{"formula": "Ta(CH3O)(NH2)* → Ta(NH2)* + CH3O* on the N-terminated ε-TaN(10-11) surface", "xc": "r2SCAN+rVV10//rev-vdW-DF2", "remark": "the same calculation in rev-vdW-DF2 missed its lab check", "activation barrier from the adsorbed reactant [eV]": 1.12}